Calculated properties

reaction Co(C2H4)2(g) → Co(C2H4)(g) + C2H4(g)
functional: PBE0-D3(BJ)//ωB97X-D3(BJ)
remark: not checked against measurements; a ground state's spin is unsure
bond dissociation energy (BDE) at 0 K: 1.77 eV